Computed values

compound, space group, system, theory, result
Ga1 O1(110) surface, Imm2, 5.8 Å thick, DFT-PBEsol, surface energy 1.9 J/m²
Cd1 O3 Zn2(010) surface, Cc, 5.0 Å thick, DFT-r2SCAN, ionization energy 5.4 eV